Within HSE06 on r2SCAN geometries, the recoil ejection of O from the surface of adsorbate-free MgO(100) (kick 25° from the outward normal at a random open azimuth to the O atom, which has 5 O-Mg bonds to the surface and is outermost, 1.41 nm² cell at 0 K) (remark: not checked against measurements) is found to have an energy cost of removing a neutral oxygen atom with all atomic positions fixed of 9.02 eV. the loss of SiH$_{3}$O from SiF$_{3}$(OSiH$_{3}$) to give SiF$_{3}$ in the gas phase was studied in ωB97M-V//ωB97X-D3(BJ) (remark: not checked against measurements), where its BDE(0 K) equals 6.19 eV. Within HSE06 on r2SCAN geometries, an O atom (neighbours In at 2.08 Å (which has 4 O), In at 2.16 Å (4 O), In at 2.31 Å (7 O), In at 2.34 Å (5 O); 2.4 Å from the defect) at an O vacancy (charge +1; the missing O was bonded to 3 In; nearest metals In at 2.0 Å, In at 2.1 Å, In at 2.5 Å, In at 3.4 Å and In at 3.7 Å) in In$_{2}$O$_{3}$ in the amorphous phase (remark: a learned potential made the glass; this form is never the stable one in HSE06) is found to have a s-orbital spin population in the atom's PAW sphere of 0.005 electrons and a p-orbital spin population in the atom's PAW sphere of 0.058 electrons. A Zn dopant on a C site (ZnC) in 3C-silicon carbide (charge +4, Zn relaxed off the site, like an interstitial beside a vacancy, no free-carrier scattering, 1e20 defects/cm³) was studied in PBEsol (partly with r2SCAN force constants) + T-matrix and Boltzmann transport (remark: the same calculation in r2SCAN missed its lab check on dopants that give free carriers; may not be converged in the phonon mesh; from a small supercell, whose images affect the defect strongly), where its κ$_{lat}$ at room temperature with the defects modeled as pure mass disorder equals 234 W/(m K). A Zr atom (bonded to 7 O at 2.09 to 2.39 Å; 2.3 Å from the defect's centre; 3.1 Å into the monoclinic ZrO2(010) from the electrode's outer plane) at an O vacancy (2.0 Å into the monoclinic ZrO2(010) from the electrode's outer plane) in a stack of m-phase ZrO$_{2}$(010) film between TiN(001) contacts with 5.5 added oxygen atoms per square nanometer was studied in r2SCAN ΔSCF (remark: atoms' shifts narrowly missed their lab check; one small model of the interface; includes a wider rearrangement of the stack; atoms move off their sites; the defect has rebonded away from its first site; a final state screened by an electron from the metal, up to 1 eV under the poorly screened one; the oxide's binding energies are probably too high), where its ΔE$_{B}$(Zr 3d) relative to ZrF$_{4}$ vapor (solid referred to the Fermi level, vapor to the vacuum level) equals -8.87 eV. gaseous BH2Br (name: bromoborane) was studied in B2GP-PLYP-D3(BJ)//ωB97X-D3(BJ), where its vertical ionization energy equals 10.83 eV and its adiabatic ionization energy equals 10.75 eV. tetragonal (P42/nmc) Hf0.5Zr0.5O2 with Sm on 6.25% of the cation sites and compensating vacancies on 1.56% of the O sites (stress-free, one quasi-random Hf15Zr15Sm2O63 cell) was studied in LDA (remark: not checked against measurements; the tetragonal cell is distorted, and is tetragonal only on average), where its shortest axis of the pseudocubic unit cell equals 5.044 Å, its intermediate edge length of the pseudocubic cell equals 5.062 Å and its largest of the three pseudocubic cell lengths equals 5.092 Å. the reaction of adsorbed EtCp with adsorbed O to form cyclo[C(CHCH$_{3}$)CHCHCHCH]* and OH* on the Ir(111) surface was studied in optB88-vdW//rev-vdW-DF2 (remark: the same calculation in rev-vdW-DF2 missed its lab check; the barrier may be too low, as DFT didn't follow the whole path), where its activation energy E$_{a}$ (reference: reactants adsorbed separately) equals 1.07 eV. HN(CH3)2 adsorbed on Si-terminated ZrSi2(021) (axes c < a < b) was studied in optB88-vdW//rev-vdW-DF2 (remark: the same calculation in rev-vdW-DF2 missed its lab check on binding energies), where its Gibbs adsorption energy within the harmonic approximation at 200 °C and 10 Pa equals 0.26 eV, its Gibbs adsorption energy within the harmonic approximation at 300 °C and 10 Pa equals 0.51 eV and its Gibbs adsorption energy within the harmonic approximation at 400 °C and 10 Pa equals 0.77 eV. the cleavage of the Si–Sn bond by aqueous HF$_{2}$⁻ in the SiH$_{2}$(OH)-SnH$_{3}$ cluster model of SiGeSn (3 further explicit waters, etchant at 1 mol/L, direct path with no adduct) was studied in r2SCAN-D4/SMD//B3LYP-D4 (remark: this method missed its lab check), where its free energy of the pre-reaction complex with respect to the isolated reactants at 25 °C equals 14.7 kJ/mol, its Gibbs energy of the first transition state relative to the separated reactants (Si-F forms, Si-Sn breaks and 2 H transfers, 25 °C) equals 46.6 kJ/mol, its Gibbs energy of the first intermediate relative to the separated reactants (with the bond broken and a new group on the center, 25 °C) equals -20.3 kJ/mol, its Gibbs free energy ΔG at 25 °C of the second transition state, in which the Si–F bond forms and hydrogen is transferred, referenced to infinitely separated reactants equals -4.5 kJ/mol, its relative free energy of the bond-cleaved second intermediate bearing a new group on its center (25 °C, sum of isolated reactants set to zero) equals -16.7 kJ/mol and its G$_{rel}$ of intermediate 3 (bond cleaved, new substituent on the central atom, 25 °C, zero at isolated reactants) equals -23.7 kJ/mol. Within LAK on r2SCAN geometries, an In atom (neighbours O at 2.05, 2.06, 2.08 and 2.09 Å; nearest metal In at 3.21 Å; 2.26 Å from the defect) at an O vacancy (charge +1; the missing O was bonded to 1 In, 1 Ga and 1 Zn; nearest metals Ga at 1.7 Å, Zn at 1.9 Å, In at 2.3 Å, Ga at 2.8 Å and Ga at 3.3 Å) in low-density amorphous InGaZnO$_{4}$ (5.53 g/cm³) (remark: not checked against measurements; a learned potential made the glass; the isotropic part lacks core polarization; this form is never the stable one in HSE06) is found to have an isotropic part of the ¹¹⁵In hyperfine tensor of 112 MHz, a ¹¹⁵In HFCC (smallest-magnitude principal component) of 104 MHz, a principal value of A(¹¹⁵In) with the second-largest magnitude of 105 MHz and a principal value of A(¹¹⁵In) with the largest magnitude of 128 MHz. gaseous Zr(MeCp) (name: (methylcyclopentadienyl)zirconium) was studied in ωB97M-V without VV10//ωB97X-D3(BJ) (remark: a ground state's spin is unsure), where its permanent dipole moment equals 1.30 D. An In atom (with a share of the trapped electrons; neighbours O at 2.22, 2.25, 2.28 and 2.35 Å; nearest metal In at 3.03 Å; 1.52 Å from the defect) at an O vacancy (charge 0; the missing O was bonded to 2 In and 1 Ga; nearest metals In at 1.5 Å, In at 1.6 Å, Ga at 2.9 Å, Ga at 3.1 Å and In at 3.4 Å) in a-In–Ga–Zn–O with cation ratio In:Ga:Zn = 3:1:2 was studied in LAK ΔSCF on r2SCAN geometries (remark: not checked against measurements; a learned potential made the glass; it may ionize in a larger cell; includes a lasting rearrangement of the glass), where its In 3d core-level shift (CLS) from the mean In binding energy in the pristine film equals -0.38 eV. Within PBEsol + Boltzmann transport with a constant relaxation time, CaPtCd (Pnma) (r2SCAN structure, axes b < a < c) (remark: the same calculation in r2SCAN missed its lab check on Hall coefficients for a constant mean free path) is found to have a low-field Hall coefficient R$_{0}$ for H ∥ a at T = 295 K of 0.745 ×10⁻¹⁰ m³/C, a low-field ordinary Hall constant at 295 K for a field applied along the b direction (positive if hole-like) of -1.42 ×10⁻¹⁰ m³/C, a normal Hall coefficient at 295 K in a weak magnetic field parallel to c (negative for n-type conduction) of -0.375 ×10⁻¹⁰ m³/C and an ordinary ⟨R$_{H}$⟩ (295 K, B → 0, orientation average) of -0.349 ×10⁻¹⁰ m³/C. A Cl atom (bonded to Ga; accepting an H bond from O; one of 3 alike) of intact adsorbed GaCl3 on a-Al$_{2}$O$_{3}$ (7.2 OH/nm²) (coverage 0.90 per nm²) was studied in PBEsol ΔSCF on r2SCAN+rVV10 geometries (remark: its lab check passed, but had no case like this; one small patch, and a learned potential made the glass; the surface is metastable, as it has a lower form; a bond of the surface opens), where its BE(Cl 2p3/2) relative to E$_{vac}$ of the surface prior to adsorption (single-line experimental calibration) equals 204.22 eV. interstitial O in amorphous In-Zn oxide (In:Zn = 1:2) (at a site where it rests at charge 0 as a peroxide ion, with O bonded to Zn at 1.97 Å, Zn at 2.08 Å, and O bonded to In at 2.13 Å, In at 2.23 Å, Zn at 2.42 Å) was studied in HSE06 (remark: a learned potential made the glass; not checked against measurements, and a related check on crystals missed; a single hole may be bound too weakly; one site in one model), where its (−/0) level's depth below the conduction band minimum equals 0.20 eV, its (2−/−) level's depth below the conduction band minimum equals 0.59 eV, its (−/0) level relative to the valence band maximum equals 1.86 eV and its (2−/−) level relative to the valence band maximum equals 1.47 eV. Within r2SCAN-D4/SMD//B3LYP-D4, Si–Si bond cleavage by water in the Si cluster model Si(OH)$_{2}$F-SiH$_{3}$ in the aqueous phase (3 further explicit waters, in pure water, associative path) (remark: this method missed its lab check; the change with temperature is unreliable) is found to have a log₁₀(k$_{TST}$/s⁻¹) per bond (pure H₂O, 80 °C) of 0.2 and a log₁₀(k$_{TST}$/s⁻¹) per bond (pure H₂O, 160 °C) of 1.0. Within HSE06 on r2SCAN+rVV10 geometries, GaN, layered hexagonal, buckling suppressed by constraint, Sc dopant on 37.5% of cation sites (stress-free, one quasi-random Ga30Sc18N48 cell) (remark: not checked against measurements) is found to have a valence band top measured from that of the wurtzite phase, using anion alignment of 0.91 eV and a CBM relative to wurtzite CBM (aligned at the anions) of -0.03 eV. one Rh atom on free-standing pristine monolayer 1T-HfSe2 was studied in r2SCAN+rVV10 (remark: this method missed its lab check), where its E$_{bind}$ at the most favourable binding site, free-atom reference, positive when bound equals 4.10 eV and its lowest-energy-site energy with respect to bulk rhodium equals 1.68 eV. The initial uptake of (cyclopentadienyl)tris(dimethylamido)hafnium after the inhibitor N,N-dimethylaniline (100 Pa; a full layer wherever it stays) on bare W(110) versus amorphous SiO2 with 4.1 OH per nm² (precursor at 10 Pa) was studied in transition-state theory on rev-vdW-DF2//r2SCAN+rVV10 (no better than guessing on published processes) (remark: this method missed its lab check on sticking probabilities; first steps on ideal surfaces, not a film's selectivity; one patch of a glass that a learned potential made; the slab has a lower form; this approach missed its lab check on selectivity; uptake on W(110) is rough), where its log10(R_W(110)/R_SiO$_{2}$) for uptake at 150 °C equals -20.3, its log10(R_W(110)/R_SiO$_{2}$) for uptake at 250 °C equals -18.5 and its log10(R_W(110)/R_SiO$_{2}$) for uptake at 350 °C equals -17.3. Within PBEsol on rescaled r2SCAN geometries, an isolated 1.1 nm thick (100) slab of cobalt monosilicide (CoSi) (P2$_{1}$3, cubic) (20 atomic layers, both faces Co/Si-terminated and cut 0.87 Å above the next Co/Si layer, with 5.2 H atoms/nm² adsorbed in an ordered layer on the top face) (remark: this method missed its lab check on elements' work functions) is found to have an average work function of the top and bottom surfaces of 4.69 eV. Within HSE06, interstitial Na ($\mathrm{Na_{i}}$) in zinc-blende Ge$_{0.5}$Si$_{0.5}$ (ordered model, charge +1) is found to have an isotropic on-site force constant of Na of 7.7 eV/Å². Within B3LYP-D4/C-PCM, the first intermediate in the aqueous cleavage of the Hf-O bond of Hf(OH)3-OTi(OH)3 (a cluster model of doped or mixed HfO2) by H2O2 (keeping its O-O bond) (3 further explicit waters, etchant at 1 mol/L, a path on which the metal first binds the new group; at this point: with the bond whole and a new group other than water on the metal) is found to have an internuclear distance of the scissile Hf–O bond to the leaving group of 2.106 Å. BH$_{2}$F* on Ru(0001) was studied in RPBE//rev-vdW-DF2 (remark: the same calculation in rev-vdW-DF2 missed its lab check; a bond is so stretched that an adsorbate may be little more than its pieces), where its adsorption energy E$_{ads}$ (negative = bound) equals -1.62 eV and its energy of formation from BH$_{3}$(g), HF(g) and H$_{2}$(g) equals -2.93 eV. Within RPBE//r2SCAN+rVV10, the reaction Sn(acac)4* → Sn vacancy + Sn(acac)4(g) at a top Sn atom (originally bonded to 5 O and 1 F) on fluorinated rutile SnO$_{2}$(110) (9.3 F/nm²) (1.29 nm² cell) (remark: not checked against measurements; a state may be metastable; crowded by its periodic images; sensitive to the slab's thickness) is found to have a desorption energy of the volatile etch product of 0.71 eV. Within RPBE on rescaled r2SCAN geometries, a free-standing 0.46 nm thick (112) film of Al3Ti (I4/mmm) (D022 structure, 2 atomic layers) (remark: this method missed its lab check on elements' work functions) is found to have a work function Φ of 4.09 eV. a CuInP2S6-type monolayer of CuInP2S6 (at +1% biaxial strain, uniform polarization reversal at fixed lattice) was studied in LDA (remark: not checked against measurements), where its switching barrier equals 236.43 meV per 10-atom cell. Within HSE06+rVV10 on r2SCAN+rVV10 geometries, single cesium atom on free-standing graphene with a divacancy whose 4 rim carbons each carry one H (remark: the same calculation in r2SCAN+rVV10 missed its lab check) is found to have an E$_{bind}$ at the most favourable binding site, free-atom reference, positive when bound of 1.80 eV, a saddle-point energy for passing through, measured from the free-atom limit of 6.47 eV, an energy change from an adatom on the pristine sheet to the most stable site of -0.15 eV and a relative energy of the pass-through transition state (zero: adatom on pristine sheet) of 8.12 eV. An In atom (bonded to 6 O at 2.08 to 2.33 Å) in amorphous InGaO_x (In/Ga = 3/1) (defect-free, quenched sample 2) was studied in LAK on r2SCAN geometries (remark: such values missed their lab check, which had only other elements; a learned potential made the glass), where its C_Q (e²qQ/h) of ¹¹⁵In equals 301 MHz. Within r2SCAN+rVV10, monoclinic (P21/c) Hf0.5Zr0.5O2 with Ge on 3.12% of the cation sites and uncompensated vacancies on 1.56% of the O sites (stress-free, one quasi-random Zr16Hf15GeO63 cell) is found to have an effective coordination number around Ge of 3.0, a mean Ge bond length of 1.964 Å, an effective coordination number around Hf of 6.7, a mean Hf bond length of 2.124 Å, an effective coordination number around Zr of 6.6 and a mean Zr bond length of 2.137 Å. Within HSE06 on r2SCAN geometries, an O atom (bonded to 2 In and 1 Ga at 1.81 to 2.17 Å) in amorphous InGaO_x (In/Ga = 1/1) (defect-free, quenched sample 2) (remark: such values missed their lab check; a learned potential made the glass) is found to have a ¹⁷O NMR quadrupolar coupling parameter C_Q of 4.24 MHz. Within optB88-vdW//rev-vdW-DF2, an adlayer of SiCl on the Si-terminated (110) surface of Mo$_{3}$Si (1.35 nm² cell) (remark: not checked against measurements) is found to have an adlayer formation energy per adsorbate at 0.7 nm⁻², from SiH$_{4}$(g), HCl(g) and H$_{2}$(g) of -1.42 eV, an adlayer formation energy per adsorbate at 3.0 nm⁻², from SiH$_{4}$(g), HCl(g) and H$_{2}$(g) of -1.50 eV, an adlayer formation energy per adsorbate at 4.4 nm⁻², from SiH$_{4}$(g), HCl(g) and H$_{2}$(g) of -1.45 eV, an adlayer formation energy per adsorbate at 5.9 nm⁻², from SiH$_{4}$(g), HCl(g) and H$_{2}$(g) of -1.39 eV, an adlayer formation energy per adsorbate at 7.4 nm⁻², from SiH$_{4}$(g), HCl(g) and H$_{2}$(g) of -1.31 eV and an adlayer formation energy per adsorbate at 8.9 nm⁻², from SiH$_{4}$(g), HCl(g) and H$_{2}$(g) of -1.19 eV.